Computed values

PBEsol run on Cu-Al compound CuAl (C2/m), Co_Al defect, Al 4i site having Cu as its 1NN at 2.50 Å, cell setting with β = 125° finished: μ_Co of the defect atom (local, > 0 if aligned with the cell moment) = 1.30 μB
PBEsol run on cobalt disilicide (Fm-3m), Co_Si defect finished: μ_Co of the defect atom (local, > 0 if aligned with the cell moment) = 0.89 μB